Calculated properties

monoclinic ordered In₀.₂₅Al₀.₇₅P₀.₅Sb₀.₅ (space group Cm, #8); LDA; directional harmonic mean hole mass ⟨1/mh*⟩⁻¹: 0.186 m0
rhombohedral calcium bismuth titanium oxide CaBi₂TiO₆ (space group R3, #146); PBEsol+U (remark: doubtful); directional harmonic mean hole mass ⟨1/mh*⟩⁻¹: 2.011 m0